When CBr$_3$F$_3$Ge (C2/m) is calculated with rVV10, the electron effective mass m* is 1.66 m_0.
We ran HSE06 on CdPb3SSe3 (Amm2) (Pm order) and found that its median optical transition energy is 3.398 eV.